Compound & System & Theory & Remark & Result \\
\hline
reaction cyclo[C(CHCH)CHCHCHCH]* → cyclo[C(CHC)CHCHCHCH]* + H* on Al-terminated Ni₂Al₃(101̄1) & - & harmonic transition-state theory on rev-vdW-DF2 & this method missed its lab check on barriers & decadic logarithm of the forward rate coefficient in s⁻¹ at 200 °C 4.6; decadic logarithm of the forward rate coefficient in s⁻¹ at 300 °C 6.2; decadic logarithm of the forward rate coefficient in s⁻¹ at 400 °C 7.3; log10 of the site-normalized backward rate constant in s⁻¹ at unit coverages, 300 °C 3.2 \\
surface reaction SiH₃Cl* → SiH₃* + Cl* on CsCl-type RuSi (110), Ru/Si-terminated, carrying 7.2 Cl per nm² beforehand & periodic surface cell of 0.97 square nanometres & harmonic transition-state theory on r2SCAN+rVV10//rev-vdW-DF2 & the same calculation in rev-vdW-DF2 missed its lab check on clean surfaces' barriers; the layer rearranges into a higher form than its reference, and a lower one may exist; the saddle has no imaginary mode on a rigid slab; the surface itself rearranges & decadic logarithm of the forward rate coefficient in s⁻¹ at 200 °C 0.9; decadic logarithm of the forward rate coefficient in s⁻¹ at 300 °C 3.0; decadic logarithm of the forward rate coefficient in s⁻¹ at 400 °C 4.4 \\
decomposition of SiHCl₃* to SiHCl₂* + Cl* over silicon-terminated NbSi₂(101̄2) with preadsorbed bromine (6.5 atoms/nm²) & periodic surface cell of 1.53 square nanometres & harmonic transition-state theory on RPBE//rev-vdW-DF2 & the surface itself rearranges; the layer rearranges into a higher form than its reference, and a lower one may exist; the reactant is unbound in this method, so this means little & decadic logarithm of the forward rate coefficient in s⁻¹ at 200 °C -27.5; decadic logarithm of the forward rate coefficient in s⁻¹ at 300 °C -20.7; decadic logarithm of the forward rate coefficient in s⁻¹ at 400 °C -15.9 \\
reaction Al(CH3)2Cl* → Al(CH3)Cl* + CH3* on Al-terminated γ-TiAl(110) precovered with 7.3 Br per nm² & periodic surface cell of 1.37 square nanometres & harmonic transition-state theory on rev-vdW-DF2 & this method missed its lab check on clean surfaces' barriers; the surface itself rearranges; the layer has a lower arrangement that the search missed; the barrier may be too high, as the path starts above the reactants' lowest state; may include a further rebuilding of the surface; may be too fast, as any rise to the separated fragments isn't counted & decadic logarithm of the forward rate coefficient in s⁻¹ at 200 °C 2.3; decadic logarithm of the forward rate coefficient in s⁻¹ at 300 °C 3.8; decadic logarithm of the forward rate coefficient in s⁻¹ at 400 °C 4.9 \\